With DFT-PBEsol, we obtain for Ge2Si [P3m1] (-1.5% uniaxial strain along [11-20]) a lattice constant a of 3.958 Å, a lattice constant c of 19.41 Å, a density of 4.414 g/cm³, a mean distance to the nearest neighbour of 2.405 Å, a shortest distance from Si to its first shell of neighbours of 2.386 Å and a longest distance from Si to its first shell of neighbours of 2.418 Å.

Calculations on Zr2S3Te [P3m1] with PBE+D3(BJ) yield a lattice constant a of 3.595 Å, a lattice constant c of 12.52 Å, a density of 4.817 g/cm³, a mean distance to the nearest neighbour of 2.625 Å, a shortest distance from S to its first shell of neighbours of 2.517 Å and a longest distance from S to its first shell of neighbours of 2.596 Å.

With DFT-PBE, we obtain for B5N4P [R3m, #160] a lattice constant a of 2.681 Å, a lattice constant c of 33.62 Å, a density of 3.357 g/cm³, a mean distance to the nearest neighbour of 1.595 Å, a shortest distance from N to its first shell of neighbours of 1.556 Å and a longest distance from N to its first shell of neighbours of 1.631 Å.

With DFT (r2SCAN), we obtain for ordered Sn0.5Si0.5O2 [P2_1, #4] a lattice constant a of 5.320 Å, a lattice constant b of 4.244 Å, a lattice constant c of 7.736 Å, a density of 4.008 g/cm³, a mean distance to the nearest neighbour of 1.736 Å and a β of the conventional cell of 90.26 °.

With DFT-PBEsol, we obtain for Ni3Sb2PCl [C2, #5] (-1% uniaxial strain along [001]) a lattice constant a of 10.92 Å, a lattice constant b of 7.765 Å, a lattice constant c of 7.611 Å, a density of 6.995 g/cm³, a mean distance to the nearest neighbour of 2.300 Å and a shortest distance from Ni to its first shell of neighbours of 2.139 Å.

Calculations on intermetallic CoAl2 [P-3m1, #164] (at 4 GPa) with DFT-PBEsol yield a lattice constant a of 2.723 Å, a lattice constant c of 6.014 Å, a density of 4.854 g/cm³ and a mean distance to the nearest neighbour of 2.412 Å.

With DFT-PBE, we obtain for ordered ZnS0.875Se0.125 [Pm, #6] (-1.5% uniaxial strain along [010]) a lattice constant a of 6.744 Å, a lattice constant b of 3.814 Å, a lattice constant c of 12.73 Å, a density of 4.190 g/cm³, a mean distance to the nearest neighbour of 2.359 Å and a shortest distance from S to its first shell of neighbours of 2.338 Å.

Calculations on the strontium titanium ruthenium oxide Sr2TiRuO6 [I4/m, #87] (+0.5% biaxial strain in the (001) plane) with DFT-PBE yield a lattice constant a of 5.601 Å, a lattice constant c of 7.891 Å, a density of 5.637 g/cm³, a mean distance to the nearest neighbour of 2.115 Å, a shortest distance from O to its first shell of neighbours of 1.960 Å and a longest distance from O to its first shell of neighbours of 1.996 Å.

Calculations on Cd2PI [P3m1, #156] (+1% uniaxial strain along [11-20]) with DFT-PBEsol yield a lattice constant a of 4.342 Å, a lattice constant c of 7.552 Å, a density of 5.114 g/cm³, a mean distance to the nearest neighbour of 2.594 Å, a shortest distance from I to its first shell of neighbours of 2.970 Å and a longest distance from I to its first shell of neighbours of 2.977 Å.

With DFT-PBE, we obtain for AgAuCd2Bi2 [R3m] (+0.5% biaxial strain in the (0001) plane) a lattice constant a of 4.855 Å, a lattice constant c of 23.42 Å, a density of 9.873 g/cm³, a mean distance to the nearest neighbour of 2.948 Å, a shortest distance from Au to its first shell of neighbours of 2.944 Å and a longest distance from Au to its first shell of neighbours of 2.964 Å.

With DFT-PBEsol, we obtain for the ruthenium iridium niobium oxide RuIr2NbO8 [Cmm2, #35] (-0.5% biaxial strain in the (001) plane) a lattice constant a of 6.411 Å, a lattice constant b of 6.529 Å, a lattice constant c of 6.197 Å, a density of 9.043 g/cm³, a mean distance to the nearest neighbour of 1.966 Å and a shortest distance from Ir to its first shell of neighbours of 1.962 Å.

Calculations on the lanthanum lutetium aluminum oxide La2LuAlO6 [P4/mmm, #123] with DFT (r2SCAN) yield a lattice constant a of 4.074 Å, a lattice constant c of 7.849 Å, a density of 7.340 g/cm³ and a mean distance to the nearest neighbour of 2.102 Å.

With DFT (LDA), we obtain for the indium iron oxide InFeO3 [R3c, #161] (no spin) a lattice constant a of 5.164 Å, a lattice constant c of 12.74 Å, a density of 7.402 g/cm³ and a mean distance to the nearest neighbour of 1.930 Å.

With DFT-PBEsol, we obtain for intermetallic FeCo6Pt [P4/mmm, #123] (-0.75% biaxial strain in the (110) plane) a lattice constant a of 3.557 Å, a lattice constant c of 7.055 Å, a density of 11.24 g/cm³, a mean distance to the nearest neighbour of 2.472 Å, a shortest distance from Pt to its first shell of neighbours of 2.499 Å and a longest distance from Pt to its first shell of neighbours of 2.547 Å.

With DFT-PBEsol, we obtain for Sn2CGe [R3m, #160] (+2% uniaxial strain along [1-100]) a lattice constant a of 3.950 Å, a lattice constant c of 19.78 Å, a density of 6.088 g/cm³, a mean distance to the nearest neighbour of 2.317 Å, a shortest distance from Sn to its first shell of neighbours of 2.196 Å and a longest distance from Sn to its first shell of neighbours of 2.364 Å.

Calculations on Ti3GeO8 [Pm] (+1% uniaxial strain along [010]) with DFT-PBEsol yield a lattice constant a of 5.893 Å, a lattice constant b of 3.764 Å, a lattice constant c of 8.769 Å, a density of 2.939 g/cm³, a mean distance to the nearest neighbour of 1.823 Å and a shortest distance from Ge to its first shell of neighbours of 1.754 Å.

With DFT-PBE, we obtain for 24R-silicon carbide [R3m, #160] (-1.2% uniaxial strain along [1-100]) a lattice constant a of 3.070 Å, a lattice constant c of 60.78 Å, a density of 3.199 g/cm³, a mean distance to the nearest neighbour of 1.883 Å, a shortest distance from Si to its first shell of neighbours of 1.882 Å and a longest distance from Si to its first shell of neighbours of 1.902 Å. Measurements on unstrained SiC (27R, R3m) find a = 3.08, c = 68 Å. Measurements on unstrained SiC (α, P63mc) find a density of 3.19 g/cm³ (ceramic).

Calculations on niobium pentoxide [Pmmn, #59] (-3% biaxial strain in the (010) plane) with DFT-PBEsol yield a lattice constant a of 3.703 Å, a lattice constant b of 13.25 Å, a lattice constant c of 3.825 Å, a density of 4.705 g/cm³, a mean distance to the nearest neighbour of 1.869 Å and a shortest distance from O to its first shell of neighbours of 1.823 Å. In the lab, unstrained Nb2O5 (phase not stated) shows a density of 4.47 g/cm³.

With DFT (r2SCAN), we obtain for the potassium gold sulfide KAu3S2 [C2/m, #12] a lattice constant a of 18.19 Å, a lattice constant b of 4.417 Å, a lattice constant c of 8.708 Å, a density of 7.290 g/cm³, a mean distance to the nearest neighbour of 2.467 Å and a β of the conventional cell of 115.3 °.

With DFT-PBEsol, we obtain for Mg5ZnO6 [Cmmm] a lattice constant a of 4.221 Å, a lattice constant b of 12.67 Å, a lattice constant c of 4.221 Å, a density of 4.163 g/cm³ and a mean distance to the nearest neighbour of 2.102 Å.

Calculations on AuBe5-type ZrNi5 (+1.2% biaxial strain in the (111) plane) with DFT-PBE yield a lattice constant a of 6.737 Å, a density of 8.359 g/cm³, a mean distance to the nearest neighbour of 2.488 Å, a shortest distance from Ni to its first shell of neighbours of 2.348 Å, a longest distance from Ni to its first shell of neighbours of 2.930 Å and a strain normal to the (111) plane of -0.922 %. Measurements on unstrained ZrNi5 (F-43m) find a = 6.72 Å.

Calculations on ordered NiSi0.25Ge0.75 [Pm, #6] (-0.8% biaxial strain in the (100) plane) with DFT-PBEsol yield a lattice constant a of 5.301 Å, a lattice constant b of 3.405 Å, a lattice constant c of 5.629 Å, a density of 7.856 g/cm³, a mean distance to the nearest neighbour of 2.307 Å and a shortest distance from Si to its first shell of neighbours of 2.257 Å.

Calculations on the europium nickel silicide EuNi2Si [Pnma, #62] with PBE+U yield a lattice constant a of 7.278 Å, a lattice constant b of 6.267 Å and a lattice constant c of 5.779 Å.

Calculations on β-germanium telluride with DFT-PBEsol yield a lattice constant a of 5.902 Å, a density of 6.468 g/cm³ and a mean distance to the nearest neighbour of 2.951 Å. Experiment gives it a = 6.012 Å (β, cubic) and a density of 6.14 g/cm³ (halite).

With DFT-PBEsol, we obtain for WMoSi4 [C2/m] (-2% uniaxial strain along [100]) a lattice constant a of 8.288 Å, a lattice constant b of 3.214 Å, a lattice constant c of 6.396 Å, a density of 8.226 g/cm³, a mean distance to the nearest neighbour of 2.559 Å and a shortest distance from W to its first shell of neighbours of 2.576 Å.

Calculations on intermetallic MnFeNi [P3m1, #156] with DFT-PBEsol yield a lattice constant a of 2.427 Å, a lattice constant c of 5.983 Å, a density of 9.220 g/cm³ and a mean distance to the nearest neighbour of 2.369 Å.

Calculations on hafnium ditelluride [P-3m1, #164] (+1.2% biaxial strain in the (0001) plane) with PBE+D3(BJ) yield a lattice constant a of 3.930 Å, a lattice constant c of 6.525 Å, a density of 8.252 g/cm³, a mean distance to the nearest neighbour of 2.878 Å, a shortest distance from Hf to its first shell of neighbours of 2.878 Å and a longest distance from Hf to its first shell of neighbours of 2.878 Å. Measurements on unstrained HfTe2 (octahedral coordination, P-3m1) find a = 3.949, c = 6.651 Å.

Calculations on the rubidium thallium scandium chloride Rb2TlScCl6 [Fm-3m, #225] with DFT-PBEsol yield a lattice constant a of 10.87 Å, a density of 3.278 g/cm³ and a mean distance to the nearest neighbour of 2.791 Å.

With DFT-PBE, we obtain for intermetallic TaV [Cmmm, #65] a lattice constant a of 3.220 Å, a lattice constant b of 4.601 Å, a lattice constant c of 4.340 Å, a density of 11.98 g/cm³ and a mean distance to the nearest neighbour of 2.702 Å.

With DFT (LDA), we obtain for Fe3RhN [Pm-3m] (-0.8% biaxial strain in the (111) plane) a lattice constant a of 3.701 Å, a density of 9.316 g/cm³, a mean distance to the nearest neighbour of 2.001 Å, a shortest distance from Rh to its first shell of neighbours of 2.604 Å, a longest distance from Rh to its first shell of neighbours of 2.630 Å and a strain normal to the (111) plane of 0.654 %.

With DFT (LDA), we obtain for Ga2NP [P-4m2, #115] a lattice constant a of 3.493 Å, a lattice constant c of 4.917 Å, a density of 5.105 g/cm³ and a mean distance to the nearest neighbour of 2.082 Å.

With DFT-PBEsol, we obtain for ZrTaNbVC4 [R3m] a lattice constant a of 3.133 Å, a lattice constant c of 30.56 Å, a density of 8.900 g/cm³, a mean distance to the nearest neighbour of 2.190 Å, a shortest distance from Zr to its first shell of neighbours of 2.278 Å and a longest distance from Zr to its first shell of neighbours of 2.297 Å.